First-principles data

* Zn(0001) on LiNbO3(11−20) (lithium niobate structure): r2SCAN+rVV10 (remark: this method failed a lab check: a work of adhesion's change between two substrates) W_sep 0.510 J/m², adhesion work (no more than twice the surface energy of the metal) 0.506 J/m², Young–Dupré contact angle 97.1 degrees
* R-3c Ga2O3(10-11) on Fm-3m YN(100): r2SCAN+rVV10 W_sep 1.81 J/m², shortest distance across the interface 1.97 Å, interface dipole potential step ΔV 2.76 eV
* P6₃mc CdBr₂ (0001) [4H polytype]/Fd-3m Ge (111) heterojunction: r2SCAN+rVV10 with HSE06 band edges VBM of CdBr₂ relative to Ge -3.10 eV, CBM of CdBr₂ relative to Ge 0.117 eV
* Pnnm Pd₂B (101)/P4/mmm TiAl (101): r2SCAN+rVV10 W_sep 4.08 J/m², shortest distance across the interface 2.31 Å, work function of Pd₂B minus that of TiAl 0.704 eV